## Rb3WCl2F6 (P-3m1)
r2SCAN+U results
n(F 2p) per atom summed over filled states: 5.5
centroid of the occupied F 2p PDOS (E_VBM = 0): -5.01 eV

## La8Si5Sb (I-4)
r2SCAN results
imaginary part of the interband dielectric function at 3 eV: 13
imaginary part of the interband dielectric function at 5 eV: 7.9

## CoPO4 (C222_1)
r2SCAN+U results
net magnetization: 0.00 μ_B/atom

## Sr2ZnIn8 (P4/mmm)
r2SCAN results
colour parameter L*: 91
CIE 1976 a* coordinate: 1
b* value: 1
C* value in CIELAB color space: 2

## ScIrZn (P-62m)
r2SCAN results
imaginary part of the interband dielectric function at 3 eV: 18
imaginary part of the interband dielectric function at 5 eV: 12

## BaCaMg (I4mm)
r2SCAN results
resistivity × MFP, worst axis: 34.8 ×10⁻¹⁶ Ω m²
charge-current spin polarization Pj: -1 %

## SrMnGa2Ge (P4/mmm)
r2SCAN results
net magnetization: 0.00 μ_B/atom

## Pb2Cu(PO4)2 (C2/m)
r2SCAN results
electron effective mass along [010]: 5.1 m₀
effective electron mass at 3° to the a direction: 16 m₀